DFT results

Q: What does r2SCAN-D4//rev-vdW-DF2 give for gaseous Hf2(NMe2)8 in the saturated vapor over solid Hf2(NMe2)8 (molecular crystal, space group C2/c, 2 formula units per primitive cell) (remark: the same calculation in rev-vdW-DF2 missed its lab check on differences between like compounds; melting and decomposition are ignored; this method overstates metal-organics' vapor pressures, on average over tenfold; a very soft mode may overstate the entropy and pressure)?
A: The mole fraction x at the 1 Torr vapor-pressure temperature is 1.4e-10.

Task: estimate the r2SCAN+rVV10//rev-vdW-DF2 result for gaseous Al2(C7H17N2O)2(Me)4 in the saturated vapor over solid Al2(C7H17N2O)2(Me)4 (C7H17N2O has SMILES CN(C)CC([O-])CN(C)C) (molecular crystal, space group P-1, 1 formula unit per primitive cell, hypothetical packing copied from the In analogue, an ordered model of a disordered crystal) (remark: the same calculation in rev-vdW-DF2 missed its lab check on differences between like compounds; melting and decomposition are ignored).
Answer: mole fraction x at the 1 Torr vapor-pressure temperature 0.95

Task: estimate the r2SCAN-D4//rev-vdW-DF2 result for gaseous Zn4(C5H9O)4(Et)4 in the saturated vapor over solid Zn4(C5H9O)4(Et)4 (C5H9O has SMILES [O-]CC1CCC1) (molecular crystal, space group I41/a, 2 formula units per primitive cell) (remark: the same calculation in rev-vdW-DF2 missed its lab check on differences between like compounds; melting and decomposition are ignored; this method overstates metal-organics' vapor pressures, on average over tenfold).
Answer: mole fraction x at the 1 Torr vapor-pressure temperature 1